ScBiS in P4/nmm, tetragonal
functional: vdW-DF3-opt2
formation enthalpy: -1.02 eV/atom